Calculated properties

| compound | system | functional | remark | harmonic wavenumber [cm-1] |
|---|---|---|---|---|
| α-cristobalite SiO2(101) with 4.9 single silanols per nm² | band of the O-H stretch of hydrogen-bonded OH bonded to Ge (mixed with the O-H stretch of hydrogen-bonded OH bonded to Si; the lower in wavenumber of 2 such; one mode per cell) at the reacting site before the step Ge-O-H* + HfCl4 → Ge-O-HfCl3* + HCl (earlier: GeCl4 binds at O-H and loses Cl as HCl, then H2O replaces the grafted group's Cl with OH, releasing HCl (three times)), 1.6 nm² cell | rev-vdW-DF2 | such values missed their lab check in r2SCAN+rVV10 | 3201 |